Calculated properties

PBE predicts that LuAg2FeO4 (space group C2/m) (remark: doubtful: the gap is so narrow that the bands may be inverted) has a conduction-band effective mass of 1.13 m_e.

PBEsol gives LaY2LuO6 (space group P3m1) (remark: doubtful) a conduction-band effective mass of 1.52 m_e.